Computed values

| Compound | Symmetry | Theory | Remark | Formation energy per atom [eV per atom] |
|---|---|---|---|---|
| Cd2HgZn3S6 | Pm | DFT-r2SCAN | - | -0.78 |
| NiTiAs | Pnma | SevenNet-l3i5 (machine-learned potential) | - | -0.81 |
| InSc2S | R3m | MACE-MPA-0 (machine-learned potential) | - | -1.14 |
| Cs2NH5 | Cm | PET-MAD-S 1.6+D3(BJ) (machine-learned potential) | - | -0.28 |
| LaNiGeN | P4/nmm | DFT (LDA) | doubtful: it includes the strain energy of another functional's geometry | -1.05 |
| Hf3WY3N8 | R-3m | vdW-DF-C09 | doubtful: it includes the strain energy of another functional's geometry | -1.94 |
| CuIr | C2/m | PET-OMAD-S (machine-learned potential) | - | 0.13 |
| CeSbTe | P4/nmm | DFT-PBEsol | - | -1.12 |
| In2ZnLaMg | I-4m2 | MS0 | doubtful: it includes the strain energy of another functional's geometry | -0.43 |
| ordered ScTe0.75S2.25 | Cm | r2SCAN+D3(BJ) | - | -1.23 |
| Al2Ga3In2P7 | R3m | DFT-HSE06 | doubtful: it includes the strain energy of another functional's geometry | -0.49 |
| ordered Ba0.5Sr1.5Si3 | Amm2 | GAM | doubtful: it includes the strain energy of another functional's geometry | -0.07 |
| h-ditungsten trinitride | - | rVV10 | - | -0.14 |
| Al5CuNi2 | R3m | DFT-PBEsol | - | -0.16 |
| ZnCd2MgO4 | Cm | DFT-r2SCAN | - | -1.68 |
| NiZn3O4 | Cmmm | DFT-HSE06 | not the ground state | -1.42 |
| Sn4AuPd2 | R-3m | DFT-HSE06 | doubtful: it includes the strain energy of another functional's geometry | -0.42 |
| RbCl3 | R-3m | DFT-r2SCAN | - | -1.16 |
| Li2CN2 (lithium cyanamide) | I4/mmm | DFT-PBEsol | - | -0.72 |
| Cd5SeS2Te2 | Cm | DFT-PBEsol | - | -0.49 |
| AuAgLa3 | Cmcm | BEEF-vdW | - | -0.42 |
| PtLaGe3 | P2/m | DFT-r2SCAN | - | -0.75 |
| InPtSr | P213 | DFT-r2SCAN | - | -0.80 |
| Bi2CdS4 | C2/m | DFT-PBEsol | - | -0.47 |